Calculated properties

compound	space group	method	result
rock-salt PSn	-	DFT-r2SCAN	spin polarisation of the current, negative for the minority spin 0.00 %; lowest plasma frequency of any direction 8.88 eV; highest plasma frequency of any direction 8.88 eV; resistivity times mean free path 9.2 10⁻¹⁶ Ω m²; resistivity times mean free path, along the best axis 9.2 10⁻¹⁶ Ω m²; resistivity times mean free path, along the worst axis 9.2 10⁻¹⁶ Ω m²
C4Hf3Lu	#65	DFT-r2SCAN	spin polarisation of the current, negative for the minority spin 0.00 %; lowest plasma frequency of any direction 5.12 eV; highest plasma frequency of any direction 5.25 eV; resistivity times mean free path 13.2 10⁻¹⁶ Ω m²; resistivity times mean free path, along the best axis 13.2 10⁻¹⁶ Ω m²; resistivity times mean free path, along the worst axis 13.3 10⁻¹⁶ Ω m²
Sb3Se4	#12	r²SCAN+rVV10	spin polarisation of the current, negative for the minority spin 0.00 %; root-mean-square Fermi velocity 5.32 10⁵ m/s; lowest plasma frequency of any direction 0.91 eV; resistivity times mean free path 56.0 10⁻¹⁶ Ω m²; resistivity times mean free path, along the best axis 31.3 10⁻¹⁶ Ω m²; resistivity times mean free path, along the worst axis 221.4 10⁻¹⁶ Ω m²
Bi2Hg	#164	r²SCAN+rVV10	spin polarisation of the current, negative for the minority spin 0.00 %; root-mean-square Fermi velocity 9.97 10⁵ m/s; lowest plasma frequency of any direction 4.44 eV; resistivity times mean free path 23.8 10⁻¹⁶ Ω m²; resistivity times mean free path, along the best axis 20.5 10⁻¹⁶ Ω m²; resistivity times mean free path, along the worst axis 25.8 10⁻¹⁶ Ω m²
Mg2PbN	R-3m	DFT-r2SCAN	spin polarisation of the current, negative for the minority spin 0.00 %; lowest plasma frequency of any direction 1.47 eV; highest plasma frequency of any direction 6.91 eV; resistivity times mean free path 16.7 10⁻¹⁶ Ω m²; resistivity times mean free path, along the best axis 11.9 10⁻¹⁶ Ω m²; resistivity times mean free path, along the worst axis 87.0 10⁻¹⁶ Ω m²
Al2HgZn2	#71	r²SCAN+rVV10	spin polarisation of the current, negative for the minority spin 0.00 %; root-mean-square Fermi velocity 13.64 10⁵ m/s; lowest plasma frequency of any direction 8.06 eV; resistivity times mean free path 8.1 10⁻¹⁶ Ω m²; resistivity times mean free path, along the best axis 7.0 10⁻¹⁶ Ω m²; resistivity times mean free path, along the worst axis 10.0 10⁻¹⁶ Ω m²
Hf2SiV3	#194	DFT-r2SCAN	spin polarisation of the current, negative for the minority spin -4 %; lowest plasma frequency of any direction 1.57 eV; highest plasma frequency of any direction 1.69 eV; resistivity times mean free path 35.3 10⁻¹⁶ Ω m²; resistivity times mean free path, along the best axis 33.1 10⁻¹⁶ Ω m²; resistivity times mean free path, along the worst axis 36.5 10⁻¹⁶ Ω m²
SbSeSn2	#166	r²SCAN+rVV10	spin polarisation of the current, negative for the minority spin 0.00 %; root-mean-square Fermi velocity 7.74 10⁵ m/s; lowest plasma frequency of any direction 6.10 eV; resistivity times mean free path 10.6 10⁻¹⁶ Ω m²; resistivity times mean free path, along the best axis 10.4 10⁻¹⁶ Ω m²; resistivity times mean free path, along the worst axis 11.2 10⁻¹⁶ Ω m²
LiTe3W3	#176	r²SCAN+rVV10	spin polarisation of the current, negative for the minority spin 0.00 %; root-mean-square Fermi velocity 4.09 10⁵ m/s; lowest plasma frequency of any direction 0.26 eV; resistivity times mean free path 99.0 10⁻¹⁶ Ω m²; resistivity times mean free path, along the best axis 35.5 10⁻¹⁶ Ω m²; resistivity times mean free path, along the worst axis 922.1 10⁻¹⁶ Ω m²
Nb6NiIn	Pm-3	DFT-r2SCAN	spin polarisation of the current, negative for the minority spin 2 %; lowest plasma frequency of any direction 3.56 eV; highest plasma frequency of any direction 3.56 eV; resistivity times mean free path 12.6 10⁻¹⁶ Ω m²; resistivity times mean free path, along the best axis 12.6 10⁻¹⁶ Ω m²; resistivity times mean free path, along the worst axis 12.6 10⁻¹⁶ Ω m²
Ru2Zr	#194	DFT-r2SCAN	spin polarisation of the current, negative for the minority spin 0.00 %; lowest plasma frequency of any direction 2.61 eV; highest plasma frequency of any direction 3.38 eV; resistivity times mean free path 14.9 10⁻¹⁶ Ω m²; resistivity times mean free path, along the best axis 11.9 10⁻¹⁶ Ω m²; resistivity times mean free path, along the worst axis 17.1 10⁻¹⁶ Ω m²
Fr4Pd	#63	r²SCAN+rVV10	spin polarisation of the current, negative for the minority spin 0.00 %; root-mean-square Fermi velocity 4.36 10⁵ m/s; lowest plasma frequency of any direction 1.15 eV; resistivity times mean free path 48.5 10⁻¹⁶ Ω m²; resistivity times mean free path, along the best axis 30.5 10⁻¹⁶ Ω m²; resistivity times mean free path, along the worst axis 141.8 10⁻¹⁶ Ω m²
ScTe3Zr	#160	DFT-r2SCAN	spin polarisation of the current, negative for the minority spin 0.00 %; lowest plasma frequency of any direction 0.67 eV; highest plasma frequency of any direction 3.10 eV; resistivity times mean free path 29.9 10⁻¹⁶ Ω m²; resistivity times mean free path, along the best axis 20.7 10⁻¹⁶ Ω m²; resistivity times mean free path, along the worst axis 284.8 10⁻¹⁶ Ω m²
CdIn	#194	r²SCAN+rVV10	spin polarisation of the current, negative for the minority spin 0.00 %; root-mean-square Fermi velocity 12.88 10⁵ m/s; lowest plasma frequency of any direction 7.42 eV; resistivity times mean free path 10.9 10⁻¹⁶ Ω m²; resistivity times mean free path, along the best axis 10.6 10⁻¹⁶ Ω m²; resistivity times mean free path, along the worst axis 11.7 10⁻¹⁶ Ω m²
InNb3S6	#189	DFT-r2SCAN	spin polarisation of the current, negative for the minority spin 0.00 %; lowest plasma frequency of any direction 2.22 eV; highest plasma frequency of any direction 2.50 eV; resistivity times mean free path 30.3 10⁻¹⁶ Ω m²; resistivity times mean free path, along the best axis 27.7 10⁻¹⁶ Ω m²; resistivity times mean free path, along the worst axis 37.3 10⁻¹⁶ Ω m²
CaNb4O8	#8	DFT-r2SCAN	spin polarisation of the current, negative for the minority spin 0.00 %; lowest plasma frequency of any direction 1.13 eV; highest plasma frequency of any direction 1.91 eV; resistivity times mean free path 47.9 10⁻¹⁶ Ω m²; resistivity times mean free path, along the best axis 36.8 10⁻¹⁶ Ω m²; resistivity times mean free path, along the worst axis 85.4 10⁻¹⁶ Ω m²
Cl6Cs2HgSb	#225	r²SCAN+rVV10	spin polarisation of the current, negative for the minority spin 0.00 %; root-mean-square Fermi velocity 6.24 10⁵ m/s; lowest plasma frequency of any direction 2.54 eV; resistivity times mean free path 49.2 10⁻¹⁶ Ω m²; resistivity times mean free path, along the best axis 49.2 10⁻¹⁶ Ω m²; resistivity times mean free path, along the worst axis 49.2 10⁻¹⁶ Ω m²
InNi2Pa2	#127	DFT-r2SCAN	spin polarisation of the current, negative for the minority spin 0.00 %; lowest plasma frequency of any direction 2.11 eV; highest plasma frequency of any direction 3.59 eV; resistivity times mean free path 22.7 10⁻¹⁶ Ω m²; resistivity times mean free path, along the best axis 13.4 10⁻¹⁶ Ω m²; resistivity times mean free path, along the worst axis 34.9 10⁻¹⁶ Ω m²
MgZn2-type Os2Sc	-	DFT-r2SCAN	spin polarisation of the current, negative for the minority spin 0.00 %
Al3Li3Zn5	#156	DFT-r2SCAN	spin polarisation of the current, negative for the minority spin 0.00 %; lowest plasma frequency of any direction 4.98 eV; highest plasma frequency of any direction 6.67 eV; resistivity times mean free path 11.3 10⁻¹⁶ Ω m²; resistivity times mean free path, along the best axis 9.7 10⁻¹⁶ Ω m²; resistivity times mean free path, along the worst axis 17.3 10⁻¹⁶ Ω m²
Cu3Sn	P63/mmc	DFT-r2SCAN	spin polarisation of the current, negative for the minority spin 0.00 %; lowest plasma frequency of any direction 7.05 eV; highest plasma frequency of any direction 7.19 eV; resistivity times mean free path 10.5 10⁻¹⁶ Ω m²; resistivity times mean free path, along the best axis 9.9 10⁻¹⁶ Ω m²; resistivity times mean free path, along the worst axis 10.8 10⁻¹⁶ Ω m²
Mo2N	#194	DFT-r2SCAN	spin polarisation of the current, negative for the minority spin 0.00 %; lowest plasma frequency of any direction 4.95 eV; highest plasma frequency of any direction 5.16 eV; resistivity times mean free path 7.9 10⁻¹⁶ Ω m²; resistivity times mean free path, along the best axis 7.8 10⁻¹⁶ Ω m²; resistivity times mean free path, along the worst axis 8.0 10⁻¹⁶ Ω m²
CsCl-type BeCu	-	r²SCAN+rVV10	spin polarisation of the current, negative for the minority spin 0.00 %; root-mean-square Fermi velocity 12.16 10⁵ m/s; lowest plasma frequency of any direction 9.75 eV; resistivity times mean free path 6.3 10⁻¹⁶ Ω m²; resistivity times mean free path, along the best axis 6.3 10⁻¹⁶ Ω m²; resistivity times mean free path, along the worst axis 6.3 10⁻¹⁶ Ω m²
AlGa3	#8	DFT-r2SCAN	spin polarisation of the current, negative for the minority spin 0.00 %; lowest plasma frequency of any direction 2.13 eV; highest plasma frequency of any direction 6.45 eV; resistivity times mean free path 28.2 10⁻¹⁶ Ω m²; resistivity times mean free path, along the best axis 15.1 10⁻¹⁶ Ω m²; resistivity times mean free path, along the worst axis 90.1 10⁻¹⁶ Ω m²